Computed values

Within GW (G₀W₀@r²SCAN), Y2Ta2O7Cl2 (C2/m) is found to have a computed band gap of 5.2 eV.
Within PBE, LaAl (Cmcm) is found to have a computed band gap of 0.0 eV.
Rb2H2TeO5 (P-1) was studied in r²SCAN, where its computed band gap equals 3.4 eV.
LiCuO2 (Cmme) was studied in DD-r²SCANH with spin-orbit coupling, where its computed band gap equals 2.4 eV.